TaNbNiP [P2₁/m, #11] | r²SCAN | absorption cross section per unit volume of a small sphere in water from 400 to 700 nm 11 μm²/μm³ | absorption cross section per unit volume of a small sphere in water from 700 to 1350 nm 4.1 μm²/μm³
LaMg₄Ag₂ [P4₂/mnm, #136] | r²SCAN | absorption cross section per unit volume of a small sphere in water from 400 to 700 nm 19 μm²/μm³ | absorption cross section per unit volume of a small sphere in water from 700 to 1350 nm 4.1 μm²/μm³
Mg₂In₃Ga [Pmm2, #25] | r²SCAN | absorption cross section per unit volume of a small sphere in water from 400 to 700 nm 7.2 μm²/μm³ | absorption cross section per unit volume of a small sphere in water from 700 to 1350 nm 1.4 μm²/μm³
U₂Ni₂₁B₆ [Fm3̄m, #225] | r²SCAN | absorption cross section per unit volume of a small sphere in water from 400 to 700 nm 13 μm²/μm³ | absorption cross section per unit volume of a small sphere in water from 700 to 1350 nm 3.9 μm²/μm³
Au₈Sn₂Si [C2/m, #12] | r²SCAN | absorption cross section per unit volume of a small sphere in water from 400 to 700 nm 17 μm²/μm³ | absorption cross section per unit volume of a small sphere in water from 700 to 1350 nm 2.5 μm²/μm³
NiCuGa₄ [I4/mcm, #140] | r²SCAN | absorption cross section per unit volume of a small sphere in water from 400 to 700 nm 12 μm²/μm³ | absorption cross section per unit volume of a small sphere in water from 700 to 1350 nm 3.3 μm²/μm³
Hf₂FeCo [Fm3̄m, #225] | r²SCAN | absorption cross section per unit volume of a small sphere in water from 400 to 700 nm 11 μm²/μm³ | absorption cross section per unit volume of a small sphere in water from 700 to 1350 nm 7.0 μm²/μm³
Ca₂MgAl [P4/mmm, #123] | r²SCAN | absorption cross section per unit volume of a small sphere in water from 400 to 700 nm 27 μm²/μm³ | absorption cross section per unit volume of a small sphere in water from 700 to 1350 nm 6.9 μm²/μm³
Hf₂Pt₉Cu [P4/mmm, #123] | r²SCAN | absorption cross section per unit volume of a small sphere in water from 400 to 700 nm 10 μm²/μm³ | absorption cross section per unit volume of a small sphere in water from 700 to 1350 nm 4.0 μm²/μm³
Ag2Au3Sn2 [C2/m] | r²SCAN | absorption cross section per unit volume of a small sphere in water from 400 to 700 nm 14 μm²/μm³ | absorption cross section per unit volume of a small sphere in water from 700 to 1350 nm 3.1 μm²/μm³
YAg2Sn2 [P4/nmm] | r²SCAN | absorption cross section per unit volume of a small sphere in water from 400 to 700 nm 16 μm²/μm³ | absorption cross section per unit volume of a small sphere in water from 700 to 1350 nm 4.5 μm²/μm³
Sc₂RuSn₂ [C2/m, #12] | r²SCAN | absorption cross section per unit volume of a small sphere in water from 400 to 700 nm 15 μm²/μm³ | absorption cross section per unit volume of a small sphere in water from 700 to 1350 nm 5.1 μm²/μm³